First-principles data

Within r2SCAN ΔSCF on HSE06 geometries, a Si atom (bonded to 4 Si at 2.33 to 2.44 Å; 1.3 Å from the defect's centre; 1.5 Å into the Si from the interface) at an O vacancy (charge 0; 0.9 Å into the Si from the interface) in a stack of SiO2/Si(001) stack (structure 2) (remark: atoms' shifts narrowly missed their lab check; one small model of the interface; the frozen core made Si's shifts 12% too large in test molecules) is found to have a Si 2p XPS chemical shift from the mean binding energy inside the defect-free silicon of -0.17 eV.